Calculated properties

Calculations on the boron interstitial in RuSi (Pm-3m, No. 221) with r2SCAN (remark: not checked against measurements) yield a formation energy relative to that of B's most stable site (extreme Ru-rich limit, where a native defect costs no energy) of 1.45 eV, a formation energy relative to that of B's most stable site (extreme Si-rich limit, where a native defect costs no energy) of 0.72 eV and a formation energy relative to that of B's most stable site (chemical potentials midway between their two extremes) of 1.08 eV.
With r2SCAN, we obtain for boron on the cobalt site in CoSi2 (Fm-3m, No. 225) (remark: not checked against measurements) a formation energy relative to that of B's most stable site (extreme Co-rich limit, where a native defect costs no energy) of 0.00 eV, a formation energy relative to that of B's most stable site (extreme Si-rich limit, where a native defect costs no energy) of 0.00 eV and a formation energy relative to that of B's most stable site (chemical potentials midway between their two extremes) of 0.00 eV.
Calculations on off-center substitutional B at the Nb site in NbSi2 (P6222, No. 180) with RPBE (remark: not checked against measurements) yield a formation energy relative to that of B's most stable site (extreme Nb-rich limit, where a native defect costs no energy) of 5.37 eV, a formation energy relative to that of B's most stable site (extreme Si-rich limit, where a native defect costs no energy) of 0.61 eV and a formation energy relative to that of B's most stable site (chemical potentials midway between their two extremes) of 2.70 eV.
Calculations on off-center substitutional B at the Rh site in RhSi (Pnma, No. 62) with r2SCAN (remark: not checked against measurements) yield a formation energy relative to that of B's most stable site (extreme Rh-rich limit, where a native defect costs no energy) of 5.09 eV, a formation energy relative to that of B's most stable site (extreme Si-rich limit, where a native defect costs no energy) of 0.23 eV and a formation energy relative to that of B's most stable site (chemical potentials midway between their two extremes) of 1.99 eV.